DFT results

| compound | case | theory | remark | result |
|---|---|---|---|---|
| non-crystalline HfO2 with 6.7 surface OH groups per square nanometer | inhibitor layer of hexanethiol (bound by HexSH + OH* → C6H13S* + H2O), A = 1.19 nm² per cell | optB88-vdW//r2SCAN+rVV10 | r2SCAN+rVV10 missed its lab check on layers' densities and losses; one patch of a glass that a learned potential made; the full layer is unfavourable at 200 °C and 100 Pa | mean reaction energy of the molecules added between 3.3 and 4.2 per nm² -0.15 eV; mean reaction energy of the molecules added between 4.2 and 5 per nm² 0.41 eV |
| clean Cu(111) | inhibitor layer of trimethylamine (bound by NMe3 → C3H8N* + ½ H2), A = 1.48 nm² per cell | RPBE//r2SCAN+rVV10 | r2SCAN+rVV10 missed its lab check on layers' densities and losses; this layer may not form | mean reaction energy of the molecules added between 0 and 0.7 per nm² 1.33 eV; mean reaction energy of the molecules added between 0.7 and 1.3 per nm² 1.54 eV; mean reaction energy of the molecules added between 1.3 and 2 per nm² 1.51 eV |